Computed values

Calculations on the band of the O-H stretch of weakly hydrogen-bonded OH bonded to Si (the lower in wavenumber of 2 such; one mode per cell) at the reacting site before the step O-H* + Hf(NEt2)4 → O-Hf(NEt2)3* + HNEt2 on α-cristobalite SiO$_{2}$(101) surface with 4.9 single silanol groups per nm² (lateral cell size 1.6 nm²) with DFT (PBEsol) yield a mean length of the stretching bonds of 0.984 Å.